Simulation summary

[r2SCAN-L] scheelite YLF, neutral point defect Va(Y), 24-atom cell, from the pure elements (remark: doubtful: it includes the strain energy of another functional's geometry): defect formation energy = 19.65 eV
[r2SCAN meta-GGA] cadmium gallate (CdGa2O4) [P-42m, No. 111], neutral point defect Va(O), 28-atom cell, from the pure elements: defect formation energy = 4.13 eV
[SevenNet-0 (machine-learned potential)] Cu2HfPd5 [C2/m, No. 12], neutral point defect Va(Cu), 32-atom cell, from the pure elements: defect formation energy = 0.76 eV
[SevenNet-0 (machine-learned potential)] NbPt2ScSn2 [Pmn21, No. 31], neutral point defect Sc(i), 24-atom cell, from the pure elements: defect formation energy = -1.09 eV
[WC] As2GeHf6 [P31m, No. 157], neutral point defect Ge(As), 27-atom cell, from the pure elements (remark: doubtful: it includes the strain energy of another functional's geometry): defect formation energy = 0.23 eV
[HSE06 hybrid DFT] BaCaO6Ta2 [P4/mmm, No. 123], neutral point defect Va(Ta), 40-atom cell, from the pure elements (remark: doubtful: it includes the strain energy of another functional's geometry): defect formation energy = -1.67 eV
[PET-MAD-S 1.6 (machine-learned potential)] AgCu7 [Cmmm, No. 65], neutral point defect Va(Ag), 32-atom cell, Cu-rich: defect formation energy = 1.46 eV
[DFT (PBEsol)] IrRh2Ta3 [P4/mmm, No. 123], neutral point defect Va(Ta) (next to 8 Rh and 4 Ta), 24-atom cell, from the pure elements: defect formation energy = 2.32 eV
[r2SCAN meta-GGA] Sn2Ge5 [P1], neutral Sn vacancy (site 1 of 4), 28-atom cell, Sn-rich: defect formation energy = 2.34 eV
[DFT-LDA] Ge10SiSn [P3m1, No. 156], neutral point defect Va(Ge) (site 9 of 10), 48-atom cell, from the pure elements (remark: doubtful: it includes the strain energy of another functional's geometry): defect formation energy = 2.48 eV
[r2SCAN meta-GGA] AgScZn2 [F-43m, No. 216], neutral point defect Va(Zn) (next to 4 Sc and 4 Zn), 32-atom cell, from the pure elements: defect formation energy = 0.85 eV
[DFT (PBEsol)] CuO6Ru2 [P42/mnm, No. 136], neutral point defect Cu(Ru), 36-atom cell, from the pure elements: defect formation energy = 2.67 eV
[r2SCAN meta-GGA] Pt2Ru3W3 [Pmmm, No. 47], neutral point defect Ru(W) (next to 4 Pt, 4 Ru and 4 W), 32-atom cell, from the pure elements: defect formation energy = -0.07 eV
[r2SCAN meta-GGA] FeMgO5P [P1, No. 1], neutral point defect H(i), 32-atom cell, from the pure elements: defect formation energy = -0.18 eV
[N12] ordered Si0.5Sn0.5 [P2/m, No. 10], neutral point defect Va(Si) (site 3 of 3), 24-atom cell, Sn-rich (remark: doubtful: it includes the strain energy of another functional's geometry): defect formation energy = 0.45 eV
[DFT-LDA] SnTi8 [I4/mmm, No. 139], neutral point defect C(i), 27-atom cell, Sn-rich (remark: doubtful: it includes the strain energy of another functional's geometry): defect formation energy = -2.16 eV